We ran GGA-PBE on FeMgO2 (C2/m) (remark: not the ground state; doubtful) and found that its electronic density of states near the Fermi level (within about 0.4 eV) is 0.550 states/eV per atom.
When V3Hf2Ta3C8 (Pm) is calculated with WC, the electronic density of states near the Fermi level (within about 0.4 eV) is 0.452 states/eV per atom.
When MnFe2 (C2/m) (-1.5% uniaxial strain along [100]) is calculated with GGA-PBEsol (remark: doubtful), the electronic density of states near the Fermi level (within about 0.4 eV) is 1.183 states/eV per atom, the largest single-site spin moment (m_max) is 1.339 Bohr magnetons, the strain-induced change in total energy is 2.954 meV/atom and the σ (uniaxial, tension positive) is -5.883 GPa.
We ran r²SCAN on La2Pd2ZnSn (Pc) ((100) in-plane biaxial strain of +1.2%) and found that its electronic density of states near the Fermi level (within about 0.4 eV) is 0.612 states/eV per atom, its strain-induced change in total energy is 1.584 meV/atom and its ⟨σ_∥⟩ (tension positive) is 0.826 GPa.
When TiTaNbRu3 (Pmm2) (at 8 GPa) is calculated with r²SCAN, the electronic density of states near the Fermi level (within about 0.4 eV) is 0.733 states/eV per atom.
When ordered W0.75Mo0.25Ge0.25Si1.75 (I4mm) ((110) in-plane biaxial strain of +3%) is calculated with GGA-PBE, the electronic density of states near the Fermi level (within about 0.4 eV) is 0.202 states/eV per atom, the strain-induced change in total energy is 34.22 meV/atom and the ⟨σ_∥⟩ (tension positive) is 12.56 GPa.
When Pt7NiGe2Si6 (Pm) (+1.6% [100] uniaxial strain) is calculated with DFT-LDA, the electronic density of states near the Fermi level (within about 0.4 eV) is 0.269 states/eV per atom, the strain-induced change in total energy is 2.414 meV/atom and the σ (uniaxial, tension positive) is 3.242 GPa.
When Mo6SbS8 (R-3) is calculated with r²SCAN, the electronic density of states near the Fermi level (within about 0.4 eV) is 0.357 states/eV per atom.
When A7 Sb is calculated with PW91 (remark: doubtful), the electronic density of states near the Fermi level (within about 0.4 eV) is 0.167 states/eV per atom.
We ran vdW-DF2 on TiHf2NbO8 (Cmm2) (+4.5% [001]/[100] shear strain) (remark: doubtful) and found that its electronic density of states near the Fermi level (within about 0.4 eV) is 0.318 states/eV per atom and its spin polarization near the Fermi level is 55.77 %.
When Pt8GeSi3 (P2/m) (+0.5% biaxial strain in the (001) plane) is calculated with GGA-PBE, the electronic density of states near the Fermi level (within about 0.4 eV) is 0.280 states/eV per atom, the strain-induced change in total energy is 0.762 meV/atom and the ⟨σ_∥⟩ (tension positive) is 1.511 GPa.
When Ta3AlC2 (P63/mmc) is calculated with DFT-LDA, the electronic density of states near the Fermi level (within about 0.4 eV) is 0.201 states/eV per atom.